We ran TASK on YScRuAg (110) (P4mm) (11.7 Å film) and found that its DOS near E_F (about ±0.2 eV) is 0.589 states/eV per atom.

We ran HSE12s on TaWN (100) (P4/nmm) (7.7 Å film) (remark: doubtful) and found that its DOS near E_F (about ±0.2 eV) is 0.484 states/eV per atom.

When MgHf2Ir3 (P4/mmm) is calculated with GGA-PBEsol, the DOS near E_F (about ±0.2 eV) is 0.455 states/eV per atom.

We ran r²SCAN on Sc2NO (110) (C2/c) (9.5 Å film) and found that its DOS near E_F (about ±0.2 eV) is 0.314 states/eV per atom.

We ran GGA-PBEsol on CaAuBi2 (100) (I4/mmm) (7.0 Å film) (remark: doubtful) and found that its DOS near E_F (about ±0.2 eV) is 0.497 states/eV per atom.

We ran GGA-PBEsol on the (110) surface of half-Heusler ErAuSn (F-43m) (4.7 Å film) and found that its DOS near E_F (about ±0.2 eV) is 3.019 states/eV per atom, its spin polarization ratio near the Fermi energy is -78.05 % and its max. atomic spin moment m_s is 2.426 μ_B.

When MgCu2Zn4 (R-3m) is calculated with r2SCAN+rVV10, the DOS near E_F (about ±0.2 eV) is 0.177 states/eV per atom.

When YCuP (11-20) (P-6m2) (11.7 Å film) is calculated with DFT-LDA (remark: doubtful), the DOS near E_F (about ±0.2 eV) is 0.620 states/eV per atom.

When the (001) facet of Co2Ge (dicobalt germanide) (P4/nmm) (5.8 Å film) is calculated with GGA-PBEsol, the DOS near E_F (about ±0.2 eV) is 0.986 states/eV per atom, the spin polarization ratio near the Fermi energy is -59.99 % and the max. atomic spin moment m_s is 1.179 μ_B.

When Hf2ZrCo3 (110) (P4/mmm) (8.8 Å film) is calculated with r²SCAN, the DOS near E_F (about ±0.2 eV) is 0.639 states/eV per atom and the spin polarization ratio near the Fermi energy is 11.96 %.

When CoNi3 (R-3m) is calculated with GGA-PBEsol, the DOS near E_F (about ±0.2 eV) is 1.222 states/eV per atom, the Fermi-surface average of v_F is 2.957 10⁵ m/s, the spin polarization ratio near the Fermi energy is -72.86 %, the Hill-averaged shear modulus G_H is 115.5 GPa, the Hill Young's modulus E_H is 297.6 GPa and the elastic tensor component C11 is 421.8 GPa.

We ran r²SCAN on a slab cut parallel to the (110) plane of LaY3In2 (about 9 Å thick ({10-10} on the underlying hexagonal axes)) and found that its DOS near E_F (about ±0.2 eV) is 0.764 states/eV per atom.

We ran GGA-PBEsol on V4CrMn (P4/mmm) and found that its DOS near E_F (about ±0.2 eV) is 0.834 states/eV per atom, its Hill-averaged shear modulus G_H is 60.97 GPa, its Hill Young's modulus E_H is 168.1 GPa, its elastic tensor component C11 is 403.5 GPa, its elastic tensor component C12 is 152.8 GPa and its elastic tensor component C13 is 146.6 GPa.

When HfPdAs (P-62m) is calculated with GGA-PBEsol, the DOS near E_F (about ±0.2 eV) is 0.594 states/eV per atom.

When V5GaAl2 (100) (I4/mmm) (7.3 Å film) is calculated with HSE, the DOS near E_F (about ±0.2 eV) is 0.493 states/eV per atom.

We ran HSEsol+SOC on LaYRuCu (110) (F-43m) (4.9 Å film) and found that its DOS near E_F (about ±0.2 eV) is 0.527 states/eV per atom.